Simulation summary

amorphous ternary oxide containing gallium and zinc in a mole ratio of 1 to 1, Zn atom (bonded to 4 O; to 5 O without the defect; 3.01 Å from the defect) at an O vacancy holding two H (charge 0; as two H on metals; the missing O was bonded to 2 Ga and 1 Zn; nearest metals Ga at 1.8 Å, Zn at 2.0 Å, Zn at 3.0 Å, Zn at 3.1 Å and Ga at 3.2 Å) by r2SCAN meta-GGA (remark: not checked against measurements; a learned potential made the glass; includes a lasting rearrangement of the glass; with the core hole its sign may differ) => initial-state Zn 1s binding-energy shift (relative to its element's mean in the defect-free film) -0.08 eV, initial-state Zn 1s binding-energy shift (relative to the same atom without the defect) -0.18 eV
amorphous In-Ga-Zn oxide (In:Ga:Zn = 3:2:1), Zn atom (bonded to 4 O; to 5 O without the defect; 2.43 Å from the defect) at interstitial H (charge +1; as a hydroxyl; nearest metals Zn at 2.4 Å, Ga at 2.5 Å, Zn at 2.5 Å, In at 2.9 Å and In at 3.1 Å) by r2SCAN meta-GGA (remark: not checked against measurements; a learned potential made the glass; without the cell's charged background, about 0.2 eV higher per unit of positive charge; with the core hole its sign may differ) => initial-state Zn 1s binding-energy shift (relative to its element's mean in the defect-free film) 0.12 eV, initial-state Zn 1s binding-energy shift (relative to the same atom without the defect) 0.11 eV
amorphous 1:1:2 indium-gallium-zinc oxide, Zn atom (bonded to 4 O; 3.46 Å from the defect) at an O vacancy holding one H (charge +1; as H on metal; the missing O was bonded to 2 Ga and 1 Zn; nearest metals Ga at 1.7 Å, Zn at 2.1 Å, Ga at 2.4 Å, Zn at 3.5 Å and Zn at 3.6 Å) by r2SCAN meta-GGA (remark: not checked against measurements; a learned potential made the glass; without the cell's charged background, about 0.2 eV higher per unit of positive charge; with the core hole its sign may differ) => initial-state Zn 1s binding-energy shift (relative to its element's mean in the defect-free film) 0.05 eV, initial-state Zn 1s binding-energy shift (relative to the same atom without the defect) 0.04 eV
amorphous 3:1:2 indium-gallium-zinc oxide, Zn atom (bonded to 4 O; 3.33 Å from the defect) at an O vacancy holding one H (charge -1; as H on metal; the missing O was bonded to 3 In and 1 Ga; nearest metals In at 2.0 Å, Ga at 2.1 Å, In at 2.2 Å, In at 2.2 Å and Zn at 3.3 Å) by r2SCAN meta-GGA (remark: not checked against measurements; a learned potential made the glass; it may ionize in a larger cell; metals trap two of the electrons, and in HSE06 such forms are almost never as stable as charge +1; without the cell's charged background, about 0.2 eV higher per unit of positive charge; with the core hole its sign may differ) => initial-state Zn 1s binding-energy shift (relative to its element's mean in the defect-free film) -0.20 eV, initial-state Zn 1s binding-energy shift (relative to the same atom without the defect) 0.02 eV